LaV0.5Cr0.5O3 (space group P2_1/c, No. 14), randomly substituted solid solution by r²SCAN+U -> average vanadium–oxygen nearest-neighbour (NN) separation 2.00 angstrom, average chromium–oxygen nearest-neighbour (NN) separation 1.99 angstrom